At the rev-vdW-DF2 level, PbO (No. 31) (fixed SnO cell) (remark: doubtful) shows a Pb-site bond length averaged over the 3 nearest neighbours of 2.301 Å.